Calculated properties

Q: What does PBEsol give for ordered Mg0.5Cd0.25Zn0.25Se (I-42m) (remark: without LO-TO splitting)?
A: The ω_max(Γ) is 289 cm^-1.

Task: estimate the TPSS result for a v(Ru)^0 center (next to 4 Co, 4 Ru and 4 Ta) in Ta2Ru3Co3 (P4mm) (supercell of 32 atoms).
Answer: D(E) averaged from about 0.4 eV below to about 0.4 eV above EF 1.109 states/eV per atom

Task: estimate the LDA result for the (100) surface of YNi4Sb2 (P42/mnm) (11.1 Å film) (remark: doubtful: it includes the strain energy of another functional's geometry).
Answer: γ_surf 1.4 J/m^2

Q: What does r2SCAN+D3(BJ) give for Ta3W2C5 (010) (Immm) (6.6 Å thick film)?
A: The WF is 3.7 eV.

Q: What does HSE06 give for an Au(Ca)^0 center in Ca3YAu4 (Im-3m) (supercell of 32 atoms)?
A: The D(E) averaged from about 0.4 eV below to about 0.4 eV above EF is 0.540 states/eV per atom.

Task: estimate the r2SCAN result for CaIr2In2 (Fmmm).
Answer: cell volume per atom 22 Å3/atom

Q: What does HSE06 give for a Pd(Cu) center in SrCuTaS4 (P2_1/m) (1/4 substitution)?
A: The substitutional energy is 0.5 eV.

Task: estimate the PBEsol result for a neutral Si vacancy (12-fold site) in TiCo6Si5 (P2/m) (48-atom cell).
Answer: average outward relaxation of the first-neighbor shell around the defect -0.043 angstrom and maximum host-atom displacement Δr_max 0.413 angstrom

Q: What does PBEsol give for Cu8Se (I4/mmm)?
A: The cell volume per atom is 12 Å3/atom.

Q: What does PET-OMAD-S (machine-learned potential) give for a Bi(Se) center (4-fold site) in NaSe2 (I-42d) (1/32 substitution)?
A: The substitutional energy is 0.5 eV.

Q: What does r2SCAN give for Hf2Se3 (R-3)?
A: The enthalpy of formation is -1.4 eV per atom.

Q: What does PBEsol give for a v(Sb)^0 center in cubic double perovskite Sr2AlSbO6 (supercell of 40 atoms)?
A: The average outward relaxation of the first-neighbor shell around the defect is 0.094 angstrom and the maximum host-atom displacement Δr_max is 0.244 angstrom.